DFT results

formula, symmetry, system, method, remark, energy of substitution [eV]
Br2F4Rb2Se, I4/mmm, "Cs(Rb), substituted fraction x = 1/8", DFT (LDA), doubtful: it includes the strain energy of another functional's geometry, 0.0